First-principles data

PBEsol predicts that rhombohedral ordered Mg<sub>0.75</sub>Cd<sub>0.25</sub>Te<sub>0.75</sub>S<sub>0.25</sub> (space group R3m, rhombohedral) has a mean electronic relative permittivity of 5.997, a long-wavelength refractive index (mean over directions) of 2.449 and a birefringence (extraordinary less ordinary index) of -0.051.